Calculated properties

Crystal & Symmetry & Theory & per-atom electron population of the occupied Sn(5p) states & Occupied Sn 5p band centre relative to E_F [eV] \\
\hline
Sn3AlHf2 & No. 38 & DFT (r2SCAN) & 2.7 & -3.45 \\